First-principles data

According to MS-PBEl, CaV2O4 in Pnma has a net spin moment of 0.57 μ_B/atom.
According to MGGAC, Al₄FeMn₃ in P4/mmm, No. 123 (uniaxially strained by -1.5% along [001]) has a net spin moment of 1.40 μ_B/atom.
At the DFT-PBEsol level, Fe₄Pd₃ in I4/mmm, No. 139 (cell parameters taken from Fe₄Co₃) shows a net spin moment of 1.52 μ_B/atom.
At the MGGAC level, CuMo₂O₈Zn in P1̄, No. 2 shows a net spin moment of 0.08 μ_B/atom.
According to DFT-PBEsol, MnTe in P6₃/mmc, No. 194 has a net spin moment of 0.00 μ_B/atom.
At the DFT-PBEsol level, LiNbO3-type MnO₃Ti (-2.4% equibiaxial strain in (0001), other strain components zero) shows a net spin moment of 0.00 μ_B/atom.
At the hybrid DFT (HSE06) level, FeTlO3 in R-3 (+2.25% shear strain between [1-100] and [11-20]) shows a net spin moment of 0.01 μ_B/atom.
At the DFT-PBEsol level, CuF₆GaK in C2, No. 5 shows a net spin moment of 0.11 μ_B/atom.
According to DD-RSH-CAM, CsF₆Os in R3̄m, No. 166 (uniaxially strained by +0.5% along [11̄00]) has a net spin moment of 0.38 μ_B/atom.
At the DFT-PBEsol level, Ni₂Rh₃ in R3̄m, No. 166 shows a net spin moment of 0.27 μ_B/atom.
According to PBEsol+SOC, CoNi₆Zr in P4/mmm, No. 123 has a net spin moment of 0.43 μ_B/atom.
According to BEEF-vdW, Li₃MnPt₄ in Pmmm, No. 47 has a net spin moment of 0.55 μ_B/atom.
According to hybrid DFT (HSE06), CsCl-type CoSi has a net spin moment of 0.47 μ_B/atom.
At the DFT (r2SCAN) level, Co3Pd2Fe3 in P3m1 shows a net spin moment of 1.79 μ_B/atom.
At the hybrid DFT (HSE06) level, Ni2Cu2Zn in R-3m shows a net spin moment of 0.34 μ_B/atom.
At the hybrid DFT (HSE06) level, Fe₅Hg in Cmmm, No. 65 shows a net spin moment of 2.48 μ_B/atom.
At the DFT (LDA) level, ordered CrGaSe₀.₅S₂.₅ in Cm, No. 8 (magnetic ordering: ferromagnetic) shows a net spin moment of 0.60 μ_B/atom.
According to DFT (r2SCAN), PtIrNi in P3m1 has a net spin moment of 0.58 μ_B/atom.
At the DFT-PBEsol level, cubic F₃Ti shows a net spin moment of 0.25 μ_B/atom.
At the WC level, Cu3Au-type Ni₃Pt (+2% equibiaxial strain in (111), other strain components zero) shows a net spin moment of 0.61 μ_B/atom. Experimentally, unstrained Ni3Pt (Cu3Au type (L1_2), ordered, Pm-3m) has a saturation moment per atom of 0.38 μB (annealed, ordered; extrapolated to 0 K).
According to DFT-PBEsol, Ti4CrN5 in R-3m (on the lattice of Hf4CrN5) has a net spin moment of 0.25 μ_B/atom.
According to r2SCAN+rVV10, Ag3CoCu6Al2 in Cm (on the lattice of Ru3CoCu6Al2) has a net spin moment of 0.15 μ_B/atom.
At the DFT (r2SCAN) level, BRh₃Sm in Pm3̄m, No. 221 shows a net spin moment of 0.88 μ_B/atom.
According to rev-vdW-DF2, As₂CrSe₆ in R3, No. 146 has a net spin moment of 0.23 μ_B/atom.
According to MGGAC, Fe₄MnNiPd₂ in P4/mmm, No. 123 (uniaxially strained by +2.4% along [100]) has a net spin moment of 2.17 μ_B/atom.
According to DFT (r2SCAN), FeMn₃Ru₁₂ in Im3̄m, No. 229 (remark: doubtful) has a net spin moment of 0.26 μ_B/atom.
At the DFT-PBEsol level, SrMnF6 in P312 shows a net spin moment of 0.38 μ_B/atom.
According to BLYP, F₆Li₂V in P3̄1m, No. 162 has a net spin moment of 0.11 μ_B/atom.
At the TPSS level, FeO₆Pb₂Ta in P4/mmm, No. 123 (remark: not the ground state) shows a net spin moment of 0.43 μ_B/atom.
At the DFT (r2SCAN) level, Gd4PdO7 in C2/m shows a net spin moment of 2.33 μ_B/atom.
According to MS1, Co4Ni4N in I4/mmm (+3.6% uniaxial strain along [001]) has a net spin moment of 1.01 μ_B/atom.
According to DFT (r2SCAN), Co₈Ir in I4/mmm, No. 139 (under 16 GPa pressure) has a net spin moment of 1.73 μ_B/atom.